Calculated properties

r2SCAN shifted to the HSE06 gap predicts that KLuMnS3 (Cmcm) has an onset of direct absorption at 1 per μm of 3.44 eV, a calculated onset above band gap of 0.20 eV, an onset of direct absorption at 10 per μm of 3.56 eV, a direct absorption at 589 nm of 0.00 per μm and an efficiency of an ideal solar cell 0.5 μm thick by direct absorption of 1.6 %.
DFT (r2SCAN) predicts that Ca2Ga2GeO7 (P21) has an electron mass (at 5° from c) of 0.40 m_e, an electron mass (along b) of 0.41 m_e and an electron mass (at 5° from the normal to the bc plane) of 0.43 m_e.